DFT results

Compound, System, Theory, Remark, log10 of the uptake rate ratio of Ru(0001) to Si3N4 at 150 °C, log10 of the uptake rate ratio of Ru(0001) to Si3N4 at 250 °C, log10 of the uptake rate ratio of Ru(0001) to Si3N4 at 350 °C
clean Ru(0001) vs. a-Si3N4 bearing 4.3 NH2/nm² and 4.3 NH/nm², "initial uptake of tetrakis(dimethylamido)titanium after the inhibitor aniline (100 Pa; a layer with a one-molecule gap in each cell wherever it stays), gas-phase precursor at a pressure of 10 Pa", transition-state theory on r²SCAN+rVV10 (no better than guessing on published processes), "this method missed its lab check on sticking probabilities; first steps on ideal surfaces, not a film's selectivity; one patch of a glass that a learned potential made; the slab has a lower form; this approach missed its lab check on selectivity; uptake on Ru(0001) may be too high", 3.3, 4.2, 4.8